Computed values

splitting of adsorbed CH into adsorbed carbon and adsorbed H on Al-terminated Al3Ta(110) by optB88-vdW//rev-vdW-DF2 (remark: not checked against measurements) -> reaction energy for separately adsorbed reactants and products 1.20 eV
Langmuir–Hinshelwood step RhCl3* + BH2* → RhCl2* + BH2Cl* on Rh(111) by r2SCAN+rVV10//rev-vdW-DF2 (remark: this method puts whole depositions too far uphill; the slab's lower magnetic state isn't used) -> reaction energy for separately adsorbed reactants and products 0.02 eV
surface reaction Al(CH2CHCH2)(C2H5)_ads → Al(CH2CHCH2)_ads + C2H5_ads at the Al/Ni-terminated (110) surface of NiAl by optB88-vdW//rev-vdW-DF2 (remark: this method puts whole depositions too far uphill) -> reaction energy for separately adsorbed reactants and products 0.53 eV
the reaction MoCp(CO)2* → MoCp(CO)* + CO* on Mo(111) by rev-vdW-DF2 (remark: this method puts whole depositions too far uphill) -> reaction energy for separately adsorbed reactants and products -0.07 eV
fragmentation of adsorbed Ru(CO)4 into Ru(CO)3 and CO adspecies on Al-terminated RuAl(100) by RPBE//rev-vdW-DF2 (remark: this method puts whole depositions too far uphill) -> reaction energy for separately adsorbed reactants and products -0.82 eV
the reaction CH3CH* → CH3* + CH* on Si-terminated TaSi2(10-12) by r2SCAN+rVV10//rev-vdW-DF2 (remark: not checked against measurements) -> reaction energy for separately adsorbed reactants and products -0.64 eV
decomposition of surface-bound PH2 to surface-bound PH and hydrogen adatom on Co(0001) by RPBE//rev-vdW-DF2 (remark: not checked against measurements) -> reaction energy for separately adsorbed reactants and products -0.45 eV
decomposition of surface-bound CHNH to surface-bound CNH and hydrogen adatom on Ru(10-15) by r2SCAN+rVV10//rev-vdW-DF2 (remark: not checked against measurements) -> reaction energy for separately adsorbed reactants and products -0.65 eV
reaction CN* → C* + N* on Si-terminated PtSi(011) (axes b < a < c) by rev-vdW-DF2 (remark: not checked against measurements; the surface itself rearranges) -> reaction energy for separately adsorbed reactants and products 2.64 eV
reaction AlH(N(CH3)2)2* → Al(N(CH3)2)2* + H* on Al-terminated γ-TiAl(110) by r2SCAN+rVV10//rev-vdW-DF2 (remark: this method puts whole depositions too far uphill; the slab's lower magnetic state isn't used) -> reaction energy for separately adsorbed reactants and products -0.36 eV
reaction Ni(iPr-amd)* + H* → Ni* + HiPr-amd* on Ni-terminated δ-Ni2Si(100) (axes b < a < c), HiPr-amd: N,N'-diisopropylacetamidine, iPr-amd: N,N'-diisopropylacetamidinate by rev-vdW-DF2 (remark: this method puts whole depositions too far uphill) -> reaction energy for separately adsorbed reactants and products 0.03 eV
elementary step hfac* + N2H4* → H(hfac)* + NH2NH* over Ir(111), Hhfac: hexafluoroacetylacetone (enol), hfac: hexafluoroacetylacetonate by optB88-vdW//rev-vdW-DF2 (remark: not checked against measurements) -> reaction energy for separately adsorbed reactants and products -0.32 eV